one Au atom on free-standing monolayer 1H-WSe2 with two neighbouring Se vacancies in the upper face (where it lands from above, in a periodic sheet of 79 atoms) was studied in r2SCAN+rVV10, where its highest occupied molecular orbital (HOMO) energy with respect to the vacuum on the atom's side of the sheet equals -4.54 eV and its LUMO energy relative to the vacuum level on the atom's side equals -4.19 eV.